First-principles data

DFT-LDA gives O4PtZn2 (space group Cmmm, orthorhombic) an electron effective mass m* of 0.29 m₀.
optB88-vdW predicts that CuNiSb2 (space group P-3m1, trigonal) has an electronic DOS in a window of about ±0.2 eV centered on the Fermi energy of 0.381 states/eV per atom and an average Fermi velocity of 7.378 10⁵ m/s.